Task: estimate the r2SCAN result for an O atom (bonded to 1 In, 1 Ga and 2 Zn; to 1 In, 1 Ga and 1 Zn without the defect; 3.66 Å from the defect) at interstitial H (charge -1; as H on metal; nearest metals Ga at 1.7 Å, Ga at 2.0 Å, Zn at 2.9 Å, Ga at 2.9 Å and Ga at 3.4 Å) in InGaZnO4 in a low-density amorphous state at 5.53 g/cm³ (remark: not checked against measurements; a learned potential made the glass; usually not the lowest form at this charge; includes a lasting rearrangement of the glass; without the cell's charged background, about 0.2 eV higher per unit of positive charge; with the core hole its sign may differ).
Answer: initial-state O 1s binding-energy shift (relative to its element's mean in the defect-free film) -0.38 eV and initial-state O 1s binding-energy shift (relative to the same atom without the defect) -0.19 eV